When Y₂Cr₃Si₄ (Cmcm) is calculated with DFT-r2SCAN, the bulk modulus K is 101 GPa.